Computed values

compound	symmetry	system	theory	remark	result
GaN	-	Pt_Ga, charge +1, spin 1, about Cs symmetry, nucleus: Pt with 4 N at 1.99 to 2.11 Å, part of the defect and with the most spin	r²SCAN on HSE06 geometries	transition-metal guests' couplings missed their lab check; the ground state is unsure; the orbital term is left out, and may be large; in a test radical the isotropic part was over 25% off the all-electron value	b(¹⁹⁵Pt) (A_∥ = a_iso + 2b) -152 MHz
amorphous gallium-zinc oxide (1:5 Ga:Zn)	-	O atom (bonded to 1 Ga and 3 Zn; 3.21 Å from the defect) at interstitial H (charge -1; as H on metal; nearest metals Zn at 1.6 Å, Ga at 2.6 Å, Zn at 2.7 Å, Zn at 3.0 Å and Ga at 3.0 Å)	r2SCAN	such values missed their lab check; a learned potential made the glass; usually not the lowest form at this charge; includes a lasting rearrangement of the glass	NQCC C_Q for ¹⁷O -1.53 MHz; quadrupolar asymmetry parameter η_Q 0.19
cleavage of the Si–N bond in the silicon nitride model cluster Si(OH)3-NHSi(OH)3 by aqueous HF2⁻ in the presence of NH4⁺	-	microsolvated by 3 additional H2O, c(preassociated etchant) = 1 mol/L, associative path	ωB97M-V/C-PCM//B3LYP-D4	this method missed its lab check	Gibbs free energy of the product complex relative to the separated reactants at 25 °C -41.0 kJ mol⁻¹
aqueous speciation reaction [Pt(OH)4(H2O)2] + CH3N5 = [Pt(CH3N5)(OH)4(H2O)] + H2O	-	ligand, in any protonation state: 5-aminotetrazolate	r²SCAN-D4/SMD//B3LYP-D4 with no outer waters	not checked against measurements, and ωB97M-V/SMD's mean absolute error on binding constants is 9.3 log units	decadic logarithm of K_eq at 25 °C 8.5
non-crystalline GeSe	-	reaction Ge-Se + HF → Ge-F + H-Se of one molecule with one Ge-Se bond, at one 2.37 Å bond picked for a low transition state, with the attacked Ge bonded to 2 Se and 2 Ge, and the leaving Se to 2 Ge at an angle of 113° to the bond, at the transition state	r²SCAN+rVV10	a learned potential made the glass; other bonds change too; the highest of 2 saddles; the attacked bond doesn't fully break	imaginary vibrational frequency with the remaining glass atoms frozen 48 cm⁻¹; distance of the departing selenium atom from the attacked germanium atom 2.50 Å; distance between the attacked Ge and the F of the molecule 2.08 Å; distance between the attacking molecule's fluorine and the transferring hydrogen 2.63 Å; distance between the leaving Se and the transferred H 1.48 Å
ordered Hf0.5Zr0.5O2	Pc, no. 7	Rh_Hf, spin magnetic moments of 1 and 0 μB in charge states -4 and -5, respectively, metastable in charge state -5	HISS	it has rearranged away from the named sites; one charge is never the lowest (negative U); this method missed its lab check	(-4/-5) defect level above the top of the valence band 6.02 eV; (-4/-5) defect level below the bottom of the conduction band 0.47 eV
clean Si(100)-p(2×2) with buckled dimers	-	one impact of a neutral 25 eV Ne atom, incidence along the surface normal, lateral distance 1.79 Å to an Si atom at the top and 0.84 Å to an Si atom 1.4 Å below the top, slab temperature 0 K	r2SCAN	not checked against measurements; one trajectory, not a mean; too near zero to tell its sign	lasting change in total energy on going from the undisturbed target and free incident particle to the relaxed target plus any departed particles at rest 0.20 eV
4H-SiC	-	nearest-neighbor V_C–B_C pair, C_k–C_k site pair, M(q = 0) = 1 μ_B, M(q = -1) = 0 μ_B	DD-r²SCAN	a lower electronic state was found; such values missed their lab check	emission FWHM at 0 K for electron capture in charge state 0 0.41 eV; 0 K emission peak width (FWHM) for capture of a VBM hole by the -1 charge state 0.43 eV
adsorbed HCOOH → adsorbed HCOO + adsorbed H on Ru(0001) bearing 1.3 adsorbed chd per nm²	-	1.59 nm² cell, chd: 1,3-cyclohexadiene	r²SCAN+rVV10//rev-vdW-DF2	the same calculation in rev-vdW-DF2 missed its lab check on clean surfaces' barriers; the search may have missed a lower arrangement of the layer; any barrier to entering the layer is left out	E_TS relative to the gas-phase reactant -0.79 eV
rock salt TaC	-	diffusion of Ta-site Ni via Ta vacancies, path: the lowest for long-range travel	RPBE	a rival form or path lies close; not checked against measurements	lowest principal component of the activation elastic dipole tensor, transition state minus the orientation average of the ground state (positive if the crystal expands) 2.6 eV; intermediate principal value of the saddle-point elastic dipole tensor relative to the orientation-averaged ground state (positive = expansive) 11.6 eV; ΔP_max, largest principal elastic dipole of the transition state after subtracting the orientation-averaged ground-state dipole (positive for dilatation of the crystal) 25.3 eV
reaction Al(N(CH3)2)(dmap)* → Al(N(CH3)2)* + dmap* on Al/Cu-terminated θ-CuAl2(101)	-	dmap: 1-dimethylamino-2-propoxide	optB88-vdW//rev-vdW-DF2	the same calculation in rev-vdW-DF2 missed its lab check; DFT didn't follow the whole path	barrier height from the adsorbed reactant to the transition state 1.46 eV
w-AlN:Fe with Fe at 25% of cation sites	-	zero stress, one Al36Fe12N48 special quasirandom structure (SQS)	r2SCAN	the same calculation in r2SCAN+rVV10 missed its lab check; an electronic state is unsure	squared thickness-mode coupling factor k_t² 4.9 %